First-principles data

Compound  Symmetry  Functional  Result
Li4ZnAl3  P-4m2  r2SCAN meta-GGA  width of the hyperbolic frequency range 0.00 eV; mean imaginary dielectric constant ε₂ due to interband transitions at wavelengths of 800 to 2500 nm 15
K3PaF7  Cm, no. 8  HSE06 hybrid DFT  calculated band gap 2.90 eV
Ba7RhAu4  Cm  r2SCAN meta-GGA  stiffness matrix element C44 6.5 GPa; stiffness matrix element C55 8.0 GPa; stiffness matrix element C66 15.5 GPa; stiffness matrix element C15 0.0 GPa; stiffness matrix element C25 0.5 GPa; stiffness matrix element C35 1.7 GPa
CrCo5Al4  P4/mmm, no. 123  r2SCAN meta-GGA  absorptive part of the interband relative permittivity at 0.5 eV 45; absorptive part of the interband relative permittivity at 0.75 eV 36; absorptive part of the interband relative permittivity at 1 eV 28; absorptive part of the interband relative permittivity at 1.25 eV 26; absorptive part of the interband relative permittivity at 1.5 eV 21; absorptive part of the interband relative permittivity at 2 eV 18